Calculated properties

With HSE, we obtain for interstitial H in orthorhombic Sb2Se3 [Pnma] a shortest H–Se bond length, q = +1 of 1.48 Å and a shortest H–Sb bond length, q = -1 of 1.74 Å.